Simulation summary

An O atom (bonded to 3 Ga and 1 Zn; 3.68 Å from the defect) at interstitial H (charge +1; as a hydroxyl; nearest metals Ga at 2.5 Å, Ga at 2.6 Å, Ga at 2.6 Å, Ga at 3.1 Å and Ga at 3.2 Å) in a-InGaZnO (In:Ga:Zn = 1:4:1) was studied in LAK on r2SCAN geometries (remark: such values missed their lab check; a learned potential made the glass), where its quadrupole coupling C_Q of ¹⁷O equals 3.46 MHz.